Calculated properties

| Compound | Space group | Theory | Result |
|---|---|---|---|
| Ga2In2Ba | I4/mmm | PET-OMat-S (machine-learned potential) | lowest optical phonon frequency at Γ (imaginary shown as negative) 50.75 1/cm |
| Sr2Ga2O5 | C2/m | MS-PBEl | computed minimum vertical band gap 3.053 eV |
| BaYS2F | P4/mmm | PET-MAD-S 1.6+D3(BJ) (machine-learned potential) | ΔHf -3.09 eV/atom |
| CrAl3 | I4/mmm | DFT-LDA | magnetization M 0.00 μB/atom |